Computed values

GaNbO12P2S (Cc) was studied in DFT-r2SCAN, where its powder SHG coefficient equals 2.49 pm/V, its max. d_SHG (all polarizations parallel) equals 3.51 pm/V and its Miller's ratio equals 0.284 pm/V.

Within r2SCAN + spin-orbit coupling, free holes in Cd2Mg2SeTe3 (C2) is found to have a 600 K Seebeck coefficient when doped to 1e+18 carriers per cubic centimeter of 617 μV/K, a 600 K Seebeck coefficient when doped to 1e+19 carriers per cubic centimeter of 420 μV/K, a 600 K Seebeck coefficient when doped to 1e+20 carriers per cubic centimeter of 234 μV/K and a 600 K Seebeck coefficient when doped to 1e+21 carriers per cubic centimeter of 91 μV/K.

AgGaSe4Si (I-4) was studied in r2SCAN and r2SCAN+rVV10 (remark: signs depend on the cell's orientation), where its ionic contribution to the clamped EO tensor element r41 equals -1.17 pm/V, its ionic contribution to the clamped EO tensor element r63 equals -0.45 pm/V, its ionic contribution to the clamped EO tensor element r13 equals 0.06 pm/V and its ionic contribution to the clamped EO tensor element r51 equals -0.09 pm/V.

Within DFT-r2SCAN, NiPt3Si4 (P21/m) is found to have an rms vibrational amplitude of nickel along a single axis at T = 0 K of 0.043 Å, an rms vibrational amplitude of platinum along a single axis at T = 0 K of 0.030 Å and an rms vibrational amplitude of silicon along a single axis at T = 0 K of 0.048 Å.